Computed values

ωB97X-D3(BJ) run on the gas-phase abstraction SiCl(CH3)3 + CH3 → Si(CH3)3 + CH3Cl finished: length of the new carbon–chlorine bond in the second reaction product = 1.77 Å, MBO(C–Cl) for the new bond in the second product = 0.97, Hirshfeld (stockholder) charge on the second product's C atom = -0.08 e